{"compound": "CdHgSe2", "space_group": "P3m1", "system": "uniaxial strain ε = -2.4% along [1-100]", "method": "PET-OMAD-S (machine-learned potential)", "V/N [Å^3/atom]": 28.3}
{"compound": "BaFeCoAs2", "space_group": "I-4m2", "system": "-2% isotropic strain within the (001) plane", "method": "DFT (PBE)", "ε_⊥ (normal to the (001) plane) [%]": 2.134}
{"compound": "Be2BiI", "space_group": "P3m1", "method": "PET-OMat-S+D3(BJ) (machine-learned potential)", "C44 [GPa]": 13.84, "isotropic Poisson ratio (VRH)": 0.254}
{"compound": "As2Te3", "system": "sheet, +0.75% uniaxial strain along a shortest lattice vector", "method": "DFT (PBE)", "calculated E_g^dir [eV]": 0.883}
{"compound": "Mg2AlTaO6", "space_group": "P4/mmm", "method": "PBE0", "calculated band-gap energy [eV]": 3.88}
{"compound": "AlInO3", "space_group": "R3c", "method": "DFT (PBEsol)", "ΔH_f [eV/atom]": -2.36}
{"compound": "GeHf2N4", "space_group": "R3m", "method": "DFT (PBEsol)", "remark": "doubtful", "average high-frequency dielectric constant": 9.831, "static refractive index n(0) averaged over directions": 3.135}
{"compound": "SiO2", "space_group": "Ama2", "method": "r2SCAN meta-GGA", "lattice constant a [Å]": 8.310, "b-axis length [Å]": 8.810, "c-axis lattice parameter [Å]": 4.993, "volumetric mass density [g cm⁻³]": 2.184, "average nearest-neighbor distance ⟨d_NN⟩ [Å]": 1.611, "closest interatomic contact involving silicon [Å]": 1.611, "experimental value": "SiO2 (phase not stated): density = 2.66 g/cm³ (298 K)"}
{"compound": "BiSi2NbO8", "space_group": "I-4m2", "system": "uniaxial strain ε = +2.25% along [001]", "method": "DFT (PBE)", "avg. transverse strain ε_T [%]": -0.710}
{"compound": "Sr2BiTaO6", "space_group": "I4/m", "method": "HSEsol", "calculated E_g^dir [eV]": 3.732}
{"compound": "γ-Si3N4", "method": "DFT (PBEsol)", "lowest Γ-point phonon frequency excluding acoustic modes (imaginary reported as negative) [1/cm]": 309.2}
{"compound": "Sn2Si2Ge3C", "space_group": "Cm", "system": "+3% isotropic strain within the (100) plane", "method": "DFT (PBE)", "V/N [Å^3/atom]": 23.2}
{"compound": "ScCu2GaO4", "space_group": "P-3m1", "method": "DFT (PBEsol)", "G_Hill [GPa]": 50.19, "aggregate Young's modulus Y (VRH) [GPa]": 135.8, "C11 [GPa]": 215.7, "C12 [GPa]": 80.65, "C13 [GPa]": 109.0}
{"compound": "HfNbTi2O8", "space_group": "Cmm2", "method": "PBE+U", "remark": "doubtful", "DOS near E_F (about ±0.4 eV) [states/eV per atom]": 0.239, "near-E_F spin polarization [%]": 56.24}
{"compound": "Sn7Si5", "space_group": "P3m1", "system": "-1% biaxial strain in the (0001) plane", "method": "GFN1-xTB (tight binding)", "energy relative to the unstrained structure [meV atom⁻¹]": 1.584, "direction-averaged in-plane stress σ_ip (positive for tension) [GPa]": -0.764}
{"compound": "HfNb3O8", "space_group": "Cmmm", "method": "MACE-MPA-0 (machine-learned potential)", "G_Hill [GPa]": 77.50, "aggregate Young's modulus Y (VRH) [GPa]": 208.5}